DFT results

## CH3NC(CH3)NC adsorbed on the Al/Ni-terminated NiAl(110) surface
optB88-vdW//rev-vdW-DF2 results
remark: the same calculation in rev-vdW-DF2 missed its lab check
formation energy E_f with respect to gaseous CH4, NH3 and H2: 4.68 eV

## loss of one H atom from adsorbed CH2NH to the Rh(111) surface, leaving CHNH* and H*
optB88-vdW//rev-vdW-DF2 results
remark: the same calculation in rev-vdW-DF2 missed its lab check
Ea from the adsorbed reactant: 0.53 eV
transition-state energy referenced to the vapour-phase reactant: -1.11 eV

## Si(100)-(2×1):H with one H per dimer atom, reaction Si-H* + Ru(cymene)(chd) → Si-Ru(cymene)(chd·H)* (Ru(cymene)(chd) = (1,3-cyclohexadiene)(p-cymene)ruthenium), slab cell with a surface area of 1.18 nm²
HSE06-D3(BJ)//r²SCAN+rVV10 results
remark: r2SCAN+rVV10 missed its lab check on barriers; a lower path may exist; the saddle covers only part of the step
transition-state level, with the zero of energy at the separated reactants: 0.70 eV

## bare Mo(110), surface Mo atom (bonded to 10 Mo, and to C and Mo of the adsorbate; level with the adsorbate-free surface's top heavy atom) beside the adsorbed product of the step Mo(CO)6 → Mo(CO)5* + CO*, coverage 0.89 per nm²
PBEsol ΔSCF on r²SCAN+rVV10 geometries results
remark: its lab check passed, but had no case like this; the product may have lower forms
binding energy of the Mo 3d5/2 photoemission line (zero at the Fermi level, calibrated using one measured line): 227.68 eV
ΔEB(Mo 3d5/2) relative to the substrate line: -0.22 eV

## a shorted capacitor of tetragonal (P4mm) PbTiO3 (001) between RuO2-ended SrRuO3(001) electrodes, 17 cation planes thick, ending in PbO, cubic perovskite SrRuO3 strained to fit the film, abrupt single-domain model, with Sr in place of all the outermost cations at its top interface, polarized away from the top interface
r²SCAN+rVV10 results
remark: not checked against measurements
strain normal to the interface at the film's mid-thickness, taking bulk with the same in-plane lattice as zero: -3.6 %
mean out-of-plane polar cation–anion displacement δz in the bulk crystal: 0.41 Å

## a-SiO2 with a surface OH coverage of 4.1 per nm², reaction O-H* + RuO4 → O-RuO3(OH)* at a full inhibitor layer of trimethoxy(phenyl)silane (bound by SiPh(OMe)3 + H* → SiC8H11O2* + CH4O; 2.1 per nm²), less one molecule per cell,, in-plane cell area 1.45 nm², pressure of the gas 10 Pa
transition-state theory on HSE06-D3(BJ)//r²SCAN+rVV10 results
remark: not checked against measurements; a lower path may exist; one patch of a glass that a learned potential made; the reference layer relaxed to a lower form; the slab has a lower form; with estimated vibrations
log10 of the forward rate constant from the adsorbed state (s⁻¹) at 250 °C: -4.2

## formation of the CO⁺/FeCl2⁻ ion pair in electron collisions with free FeCl2(CO) molecules
r²SCAN-D4//ωB97X-D3(BJ) results
remark: not checked against measurements
thermochemical threshold Eth(0 K): 12.52 eV

## gallium zinc oxide (amorphous, 1 Ga per 1 Zn), Zn atom (bonded to 4 O; 3.44 Å from the defect) at an O vacancy holding two H (charge 0; as two H on metals; the missing O was bonded to 2 Ga and 2 Zn; nearest metals Ga at 1.9 Å, Zn at 2.3 Å, Zn at 2.7 Å, Zn at 3.0 Å and Ga at 3.0 Å)
HSE06 on r²SCAN geometries results
remark: such values missed their lab check; a learned potential made the glass
⁶⁷Zn quadrupolar coupling constant C_Q: -17.7 MHz

## shandite Rh3Tl2S2, relaxed using the r2SCAN functional
r²SCAN + Boltzmann transport with a constant mean free path results
remark: not checked against measurements
transverse orbital magnetoresistance Δρ/ρ at Bλ = 100 T nm (averaged over three axes): 0.40 %
transverse orbital magnetoresistance Δρ/ρ at Bλ = 1000 T nm (averaged over three axes): 15 %
longitudinal orbital MR ratio [ρ(B) − ρ(0)]/ρ(0) at Bℓ = 100 T nm, three-axis mean: 0.33 %
longitudinal orbital MR ratio [ρ(B) − ρ(0)]/ρ(0) at Bℓ = 1000 T nm, three-axis mean: 11 %

## wurtzite AlN with Li on 16.7% of the cation sites and Ta on 16.7% of the cation sites, stress-free, one quasi-random Al32Li8Ta8N48 cell, single domain
PBEsol results
remark: not checked against measurements
piezoelectric coefficient e31: -0.69 C/m²
piezoelectric coefficient e15: -0.12 C/m²
e31,f piezoelectric coefficient of a substrate-clamped film: -4.92 C/m²

## 6-atom tin cluster on the (110) surface of tantalum, unreacted adsorbed state
PBEsol results
remark: the same calculation in r2SCAN+rVV10 missed its lab check
energy of the heaped or upright form less the flat-lying form: 1.09 eV

## reaction Ru(C2H5)Cp(CO)2* → RuCp(CO)2* + C2H5* on Ru(0001) precovered with 10.1 H per nm², lateral cell area: 1.59 nm²
rev-vdW-DF2 results
remark: this method missed its lab check on clean surfaces' barriers; the search may have missed a lower arrangement of the layer
Ea from the adsorbed reactant: 0.53 eV
transition-state energy referenced to the vapour-phase reactant: -1.93 eV
ΔEa,app (covered − clean), with gas-phase reference states: 0.45 eV